## Be2Si2AsP3 (C2)
Boltzmann equation in r²SCAN results
share of the lattice thermal conductivity that is tunnelling between modes at 300 K by the Boltzmann equation in r2SCAN: 0.06 %
ratio of the best direction's lattice thermal conductivity to the worst's at 300 K by the Boltzmann equation in r2SCAN: 1.07
lattice thermal conductivity in its worst direction at 300 K by the Boltzmann equation in r2SCAN: 80.34 W/(m K)
mean width of the phonons, as a share of their frequency, at 300 K by the Boltzmann equation in r2SCAN: 0.24 %
mean lattice thermal conductivity at 300 K by the Boltzmann equation in r2SCAN: 82.34 W/(m K)
mean lattice thermal conductivity in r2SCAN at 300 K in grains of 20 nm: 7.9 W/(m K)

## Al7BN8 (P3m1)
r2SCAN results
electronic permittivity: 4.33
lowest optical vibration at Γ: 228 cm⁻¹
highest vibration at Γ, with the longitudinal shift: 961 cm⁻¹
mean frequency of the polar vibrations: 604 cm⁻¹

## Cs₄GeSe₄ (P4̄3n), temperature: 300
r²SCAN+rVV10 results
lattice thermal conductivity in its best direction at 300 K by the Boltzmann equation in r2SCAN: 0.42 W/(m K)
mean lattice thermal conductivity with one isotope of each element at 300 K by the Boltzmann equation in r2SCAN: 0.43 W/(m K)
share of the heat-carrying phonons' scattering that is by four-phonon collisions at 300 K by the Boltzmann equation in r2SCAN: 7.1 %
free path beyond which half of the heat is carried at 300 K by the Boltzmann equation in r2SCAN: 19.1 nm
lattice thermal conductivity along a at 300 K by the Boltzmann equation in r2SCAN: 0.42 W/(m K)
lattice thermal conductivity along b at 300 K by the Boltzmann equation in r2SCAN: 0.42 W/(m K)

## Ag2BeSiSe4 (I-4)
r2SCAN results
formation energy: -0.48 eV/atom

## ordered Cs₀.₅K₀.₅AlO₂ (Pbca), temperature: 300
Boltzmann equation in PET-MAD, on a structure that the potential relaxed and DFT didn't results
mean lattice thermal conductivity at 300 K by the Boltzmann equation in a learned potential: 2.07 W/(m K)
lattice thermal conductivity in its best direction at 300 K by the Boltzmann equation in a learned potential: 2.16 W/(m K)
lattice thermal conductivity in its worst direction at 300 K by the Boltzmann equation in a learned potential: 2.00 W/(m K)
ratio of the best direction's lattice thermal conductivity to the worst's at 300 K by the Boltzmann equation in a learned potential: 1.08
mean lattice thermal conductivity with one isotope of each element at 300 K by the Boltzmann equation in a learned potential: 2.08 W/(m K)
mean width of the phonons, as a share of their frequency, at 300 K by the Boltzmann equation in a learned potential: 5.73 %

## 4H-GaP (P63mc), temperature: 300
HSE06 results
lattice thermal conductivity in its best direction at 300 K by the Boltzmann equation in HSE06: 102.73 W/(m K)
mean lattice thermal conductivity with one isotope of each element at 300 K by the Boltzmann equation in HSE06: 106.07 W/(m K)
share of the heat-carrying phonons' scattering that is by four-phonon collisions at 300 K by the Boltzmann equation in HSE06: 16.4 %
free path beyond which half of the heat is carried at 300 K by the Boltzmann equation in HSE06: 981.7 nm
lattice thermal conductivity along a at 300 K by the Boltzmann equation in HSE06: 102.73 W/(m K)
lattice thermal conductivity along b at 300 K by the Boltzmann equation in HSE06: 102.73 W/(m K)
measured: GaP (zincblende, F-43m): thermal conductivity 110 W/(m K) (298 K)

## Te4I (R-3m), start: r²SCAN
G₀W₀@r²SCAN results
lifetime of electrons at 2 eV by G0W0: 3.6 fs
inelastic mean free path of electrons at 2 eV by G0W0: 2.0 nm
lifetime of holes at 2 eV by G0W0: 4.7 fs
inelastic mean free path of holes at 2 eV by G0W0: 4.2 nm
inelastic mean free path of electrons at 5 eV by G0W0: 4.0 nm

## Li₃SmAt₆ (C2/m)
r²SCAN+rVV10 results
formation energy: -1.22 eV/atom